Computed values

* Cu<sub>2</sub>SnSe<sub>2</sub>S (space group Cmc2<sub>1</sub>, #36): hybrid DFT (HSE06) net moment 0.0 μB/atom
* spinel ZnFeCrO<sub>4</sub> (space group Imma, #74): r2SCAN+U net moment 0.3 μB/atom
* W3I7 (space group P21/c): DFT (r2SCAN) net moment 0.0 μB/atom
* Hf2NbC2 (space group C2/c): DFT (PBEsol) net moment 0.0 μB/atom